Calculations on one Rh atom on suspended single-layer 1T-HfS2 with a closest-spaced pair of V_S, one per face (TS for passing through the sheet) with r2SCAN+rVV10 (remark: the spin state depends on the k-mesh) yield a Hirshfeld spin population of Rh, N↑ − N↓ of 0.02 μ_B and a total magnetization of 1 μ_B.